DFT results

Calculations on CoGe₂Ni₃Si₂ (space group Pmm2) (-3.6% uniaxial strain along [010]) with r2SCAN yield a computed band gap E_g of 0.00 eV.
Calculations on CdCuO₄Sn₂ (space group P4mm) with LDA yield a computed band gap E_g of 0.00 eV.